{"formula": "K3ScMo3O12", "sg": "Pca21", "xc": "HSE06 hybrid DFT", "theoretical least direct gap [eV]": 5.58, "theoretical band gap with spin-orbit coupling [eV]": 5.55}
{"formula": "Ca3Ge2Sr", "sg": "Pmc2_1, orthorhombic", "xc": "HSE06 hybrid DFT", "theoretical least direct gap [eV]": 0.82, "theoretical band gap with spin-orbit coupling [eV]": 0.81}
{"formula": "Co2Se3Ta", "sg": "P2_1/m, monoclinic", "xc": "HSE06 hybrid DFT", "theoretical least direct gap [eV]": 0.12}
{"formula": "MgFeV(P2O7)2", "sg": "P1", "xc": "HSE06 hybrid DFT", "theoretical least direct gap [eV]": 2.91}
{"formula": "Br5Fr2P", "sg": "I4mm, tetragonal", "xc": "HSE06 hybrid DFT", "theoretical least direct gap [eV]": 3.38, "theoretical band gap with spin-orbit coupling [eV]": 3.11, "theoretical least direct gap with spin-orbit coupling [eV]": 3.34}
{"formula": "BaBr5CsZn", "sg": "C2/c, monoclinic", "xc": "HSE06 hybrid DFT", "theoretical least direct gap [eV]": 5.11, "theoretical band gap with spin-orbit coupling [eV]": 4.95, "theoretical least direct gap with spin-orbit coupling [eV]": 4.95}
{"formula": "Cl7Cs3U", "sg": "Cm, monoclinic", "xc": "HSE06 hybrid DFT", "theoretical least direct gap [eV]": 3.23}
{"formula": "Ag2Cl6InLi", "sg": "R3, rhombohedral", "xc": "HSE06 hybrid DFT", "theoretical least direct gap [eV]": 3.59, "theoretical band gap with spin-orbit coupling [eV]": 3.51}
{"formula": "HfMgNa2Se4", "sg": "P2/m, monoclinic", "xc": "HSE06 hybrid DFT", "theoretical least direct gap [eV]": 1.71, "theoretical band gap with spin-orbit coupling [eV]": 1.56, "theoretical least direct gap with spin-orbit coupling [eV]": 1.56}
{"formula": "PdC8O2N2H10I2", "sg": "P-1", "xc": "HSE06 hybrid DFT", "theoretical least direct gap [eV]": 3.68, "theoretical band gap with spin-orbit coupling [eV]": 3.32, "theoretical least direct gap with spin-orbit coupling [eV]": 3.56}
{"formula": "GaO6Sr2W", "sg": "P2_1/c, monoclinic", "xc": "HSE06 hybrid DFT", "theoretical least direct gap [eV]": 1.44}
{"formula": "K2HfBr4Cl2", "sg": "C2/m", "xc": "HSE06 hybrid DFT", "theoretical least direct gap [eV]": 4.38, "theoretical band gap with spin-orbit coupling [eV]": 4.32, "theoretical least direct gap with spin-orbit coupling [eV]": 4.32}